Simulation summary

1. AlBiTe₂ (101̄2) (space group #164): r²SCAN+rVV10 (remark: perhaps lowered by a distortion) surface energy 0.25 J/m^2
2. nickeline (nickel arsenide), (101̄1)-oriented surface, no spin: DFT-PBEsol (remark: perhaps lowered by a distortion) surface energy 0.96 J/m^2
3. YCa₅Ge₃ (131) (space group #66): DFT-r2SCAN surface energy 0.61 J/m^2
4. AlBeZnLiS₄ (011) (space group #7): DFT-r2SCAN surface energy 0.42 J/m^2
5. Sr₂Si₃O₈ (102) (space group #14): DFT-r2SCAN surface energy 0.86 J/m^2
6. langasite-type strontium gallium germanate (112̄1): DFT-PBEsol (remark: may be polar) surface energy 1.10 J/m^2
7. Co₂GeAs₃ (101) (space group #4): DFT-r2SCAN surface energy 1.28 J/m^2
8. Be₃GePN₅ (121) (space group #81): DFT-r2SCAN (remark: may be polar) surface energy 2.60 J/m^2